Simulation summary

- amorphous phase of SnO₂, reaction Sn-O + HCl → Sn-Cl + H-O of one molecule with one Sn-O bond, at one 1.97 Å bond picked for a low product, with the attacked Sn bonded to 5 O, and the leaving O to 2 Sn at an angle of 142° to the bond: r2SCAN+rVV10 (remark: this method missed its lab check on reaction energies; a learned potential made the glass; other bonds change too; the search is unsure in glasses with a metal; the molecule falls apart with no barrier; the attacked bond doesn't fully break) free energy of reaction (each gas at 1 bar, 25 °C) 0.12 eV, free energy of reaction (each gas at 1 bar, 400 °C) 0.77 eV, free energy of reaction (each gas at 1 bar, 900 °C) 1.61 eV
- BPSG oxide with atomic ratios B/Si = 3/14 and P/Si = 2/14 (simulation cell Si₂₈B₆P₄O₇₅), reaction Si-O + HBr → Si-Br + H-O of one molecule with one Si-O bond, at one 1.63 Å bond picked as typical, with the attacked Si bonded to 4 O, and the leaving O to 2 Si at an angle of 141° to the bond: r2SCAN+rVV10 (remark: this method missed its lab check on reaction energies; the glass is a bond-switching model) free energy of reaction (each gas at 1 bar, 25 °C) 1.45 eV, free energy of reaction (each gas at 1 bar, 400 °C) 2.03 eV, free energy of reaction (each gas at 1 bar, 900 °C) 2.78 eV